A vacancy on the silicon sublattice in 4H-silicon carbide (4H polytype, charge -1, spin 3/2, on the hexagonal site of Si, about C3v symmetry, nucleus: C with 4 Si at 1.88 to 1.90 Å, 2.96 Å from the atom with the most spin, mean of 3 alike) was studied in hybrid DFT (HSE06), where its ¹³C hyperfine tensor eigenvalue with the smallest absolute value equals 3.41 MHz, its A(¹³C) principal value (second largest in magnitude) equals 3.46 MHz, its A(¹³C) principal value (largest in magnitude) equals 6.56 MHz and its core spin-polarisation contribution to the ¹³C Fermi contact term equals -0.94 MHz.
Within hybrid DFT (HSE06), a pair made of arsenic at a substitutional site and a carbon vacancy in cubic carbon (No. 227) (charge 0, spin 1/2, about C2h symmetry, nucleus: C with 4 C at 1.52 to 1.55 Å, 2.44 Å from the atom with the most spin, mean of 4 alike) is found to have a ¹³C hyperfine tensor eigenvalue with the smallest absolute value of 5.33 MHz, an A(¹³C) principal value (second largest in magnitude) of 5.46 MHz, an A(¹³C) principal value (largest in magnitude) of 12.0 MHz and a core spin-polarisation contribution to the ¹³C Fermi contact term of -2.27 MHz.
A pair made of tin at a substitutional site and carbon in an interstitial position in silicon (charge +1, spin 1/2, about Cs symmetry, nucleus: C with 3 Si at 1.78 to 1.83 Å, part of the defect and with the most spin) was studied in hybrid DFT (HSE06) (remark: sensitive to the k-mesh; rough, as it's sensitive to the k-mesh), where its ¹³C hyperfine tensor eigenvalue with the smallest absolute value equals 6.71 MHz, its A(¹³C) principal value (second largest in magnitude) equals 7.52 MHz, its A(¹³C) principal value (largest in magnitude) equals 155 MHz and its core spin-polarisation contribution to the ¹³C Fermi contact term equals -58.4 MHz.
Carbon in an interstitial position in β-silicon nitride (charge 0, spin 1, about Cs symmetry, nucleus: C with 1 N at 1.40 Å and 3 Si at 1.86 Å, part of the defect, 1.4 Å from the atom with the most spin) was studied in hybrid DFT (HSE06), where its ¹³C hyperfine tensor eigenvalue with the smallest absolute value equals -19.3 MHz, its A(¹³C) principal value (second largest in magnitude) equals -19.6 MHz, its A(¹³C) principal value (largest in magnitude) equals -21.0 MHz and its core spin-polarisation contribution to the ¹³C Fermi contact term equals -2.97 MHz.